Formula  Symmetry  System  Method  Remark  Result
Al2BN2Sb  P3m1  -  BLYP  doubtful: it includes the strain energy of another functional's geometry  enthalpy of formation -0.46 eV/atom
FePt6Ag intermetallic  P4/mmm  -  SCAN  doubtful: it includes the strain energy of another functional's geometry  enthalpy of formation -0.21 eV/atom
aluminum ruthenium nickel carbide AlRuNi2C  P4/mmm  -  MACE-MPA-0 (machine-learned potential)  without LO-TO splitting  highest optical phonon frequency at Γ 412 cm^-1
Ag2CuAl3  P4/mmm  -  SCAN  -  density of states within about 0.2 eV of the Fermi energy 0.349 states/eV per atom
Pd7Ge  Fm-3m  -  r²SCAN+rVV10  -  calculated bandgap energy 0.00 eV
YPd intermetallic  Pm-3m  -  PET-MAD-S 1.6 (machine-learned potential)  -  Voigt–Reuss–Hill shear modulus 27.98 GPa; E_VRH 75.18 GPa; total energy with respect to the Cmcm structure 20.12 meV atom⁻¹; Poisson's ratio (Hill) 0.344; longitudinal sound speed in the polycrystalline material 3.947 km/s; transverse elastic wave velocity in the polycrystal 1.927 km/s
PtNi7 intermetallic  P-6m2  +0.5% uniaxial strain along [11-20]  MEAM (force field)  -  E_strained − E_unstrained 0.189 meV atom⁻¹; σ_uniaxial (tensile > 0) 1.036 GPa
KNaPH  P3m1  +3% uniaxial strain along [11-20], other dimensions held  DFT-r2SCAN  -  effective mass of electrons 0.30 mₑ